DFT results

With GFN1-xTB (tight binding), we obtain for ZrSi₃C₄ (space group Pmm2) (with the lattice vectors of GeSi₃C₄) a density of states within about 0.2 eV of the Fermi energy of 0.217 states/eV per atom.
With rSCAN, we obtain for Mo (space group Fm-3m) a density of states within about 0.2 eV of the Fermi energy of 1.189 states/eV per atom and an avg. Fermi velocity v_F of 5.664 10⁵ m/s.
With PBEsol+D3(BJ)-ATM, we obtain for AlCu (space group P6̄m2) ((0001) in-plane biaxial strain of +2.4%, no out-of-plane cell relaxation) a density of states within about 0.2 eV of the Fermi energy of 0.253 states/eV per atom, a strain energy of 12.57 meV/atom and an average in-plane stress (tensile positive) of 6.199 GPa.
With GGA-PBEsol, we obtain for europium(II) telluride (space group Fm3̄m) (+2% strain applied along the [111] axis) (remark: doubtful) a density of states within about 0.2 eV of the Fermi energy of 0.725 states/eV per atom and a spin polarization around the Fermi energy of 83.51 %.
With LDA, we obtain for ordered As₂S₁.₅Te₁.₅ (space group Immm) (under 2 GPa pressure) a density of states within about 0.2 eV of the Fermi energy of 0.485 states/eV per atom.
Calculations on ordered Si₂Ge₀.₅Sn₀.₅C (space group Pm) ((100) plane strained biaxially by +4.5%) with GGA-PBE yield a density of states within about 0.2 eV of the Fermi energy of 0.231 states/eV per atom.
Calculations on copper indium oxide (space group P4mm) (with the lattice vectors of CuGaO₂) with optB88-vdW yield a density of states within about 0.2 eV of the Fermi energy of 0.322 states/eV per atom and an avg. Fermi velocity v_F of 5.305 10⁵ m/s.
With GGA-PBE, we obtain for IrPt (space group R3̄m) a density of states within about 0.2 eV of the Fermi energy of 1.309 states/eV per atom and an avg. Fermi velocity v_F of 4.911 10⁵ m/s.